Simulation summary

rock-salt PbSe (Fm-3m), -2% biaxial strain in the (001) plane; GFN1-xTB (tight binding); lowest optical phonon at the zone centre (negative if imaginary): -57.79 cm⁻¹
ordered Hf$_{0.5}$Ti$_{0.5}$S$_2$ (P$\bar{3}$m1, No. 164), under uniaxial strain of +2.4% in the [0001] direction; PET-MAD-S 1.6+D3(BJ) (machine-learned potential) (remark: without LO-TO splitting); top optical phonon: 374 cm⁻¹